First-principles data

Crystal & Symmetry & Case & experimental value & Functional & Remark & Result \\
\hline
CaNiN2 & P4/mmm & - & - & r2SCAN & - & calculated min. direct gap 0.27 eV \\
Fe$_3$O$_4$ & I4$_1$/amd & - & Fe3O4 (magnetite, Fd-3m): density 5.17 g/cm³ & r2SCAN+U & - & volumetric mass density 5.02 g cm⁻³; ΔE vs. competing phases 15 meV per atom \\
inverse perovskite Sc$_3$AlN & - & - & - & SCAN & - & volumetric mass density 3.43 g cm⁻³; density of states at the Fermi level 0.48 per eV per atom \\
full-Heusler Fe$_2$TaAl(110) & Fm$\bar{3}$m & ISPIN = 1 & - & r2SCAN & - & γ$_{surf}$ 3.2 J m-2 \\
Sc$_{48}$AgZn$_7$Ga$_8$C$_{16}$ & Fm$\bar{3}$m & - & - & r2SCAN & - & largest atom-resolved magnetic moment 0.20 μB; magnetic polarization J 0.03 T; unsigned degree of spin polarisation at E$_F$ 6 % \\
TaMn2Fe6 & I41/amd & - & - & r2SCAN & - & energy of the FM state above the lowest magnetic order (collinear or noncollinear) 0.0 meV per magnetic atom \\
ScAlTiO5 & Cc & - & - & r2SCAN & - & net magnetization 0.0 μB/atom \\
anti-Ruddlesden–Popper Ca$_4$As$_2$O & I4/mmm & - & - & derived from diffusion Monte Carlo on cohesion (with LDA's fixed nodes) and from the RPA on formation and cohesion (on r2SCAN's orbitals) & - & cohesive-energy deficit in the random-phase approximation (RPA) 0.25 eV/atom \\
NaAl2Sb2O6F & R32 & - & - & HSE06 & - & calculated min. direct gap 4.64 eV \\
CsHgF$_2$ & P4/nmm & - & - & G0W0@r2SCAN & - & G0W0-corrected r2SCAN minimum direct band gap 2.69 eV; offset of the smallest direct gap above the band gap in G0W0 starting from r2SCAN 0.44 eV \\
CaNbO$_3$F & Pna2$_1$ & - & - & HSE06 & - & enthalpy of formation -3.1 eV/atom \\
YCoTiI$_7$ & P2/c & - & - & r2SCAN+U+rVV10 & the magnetic order is undecided & net magnetization 0.1 μB/atom \\
V$_3$Si$_2$O$_8$ & C2 & - & - & r2SCAN+U & - & enthalpy of formation -2.7 eV/atom \\
Sr$_3$La$_3$CoPd$_5$As$_6$ & P31m & - & - & r2SCAN & the magnetic order is undecided & net magnetization 0.1 μB/atom \\
Te$_2$S$_5$ & P2/c & - & - & r2SCAN+rVV10 & - & enthalpy of formation 0.1 eV/atom \\
monoclinic TiReO4 & C2/m & - & - & r2SCAN & - & bulk elastic modulus 238 GPa \\
TiSiOF$_6$ & P2$_1$/c & - & - & r2SCAN+rVV10 & - & volumetric mass density 2.99 g cm⁻³; ΔE vs. competing phases 15 meV per atom; cohesive energy E$_c$ 5.47 eV/atom \\
B$_{28}$C$_3$ & P1 & - & - & HSE06 & - & calculated min. direct gap 2.16 eV \\
Mg$_4$HfPd$_{15}$ & P4/mmm & - & - & PBEsol+DMFT at 600 K with a fixed double counting & - & magnetic-ion contribution to the states at the poorer edge of the DMFT gap (0 if there is no gap or a wide band sets it) 0.00 % \\
RbFeO2 & Pna21 & - & - & r2SCAN+U & - & calculated min. direct gap 3.69 eV \\
Rb4Ag4BrF15 & Cm & - & - & r2SCAN & - & net magnetization 0.0 μB/atom \\
MnHf$_2$TaN$_5$ & Cm & - & - & r2SCAN & - & calculated min. direct gap 0.70 eV \\
ScAlZrSe$_5$ & Pm & - & - & r2SCAN+rVV10 & - & volumetric mass density 4.57 g cm⁻³; ΔE vs. competing phases 11 meV per atom; cohesive energy E$_c$ 4.94 eV/atom \\
Co$_2$Pd$_3$ZnAl$_3$ & I4mm & - & - & r2SCAN & - & enthalpy of formation -0.6 eV/atom \\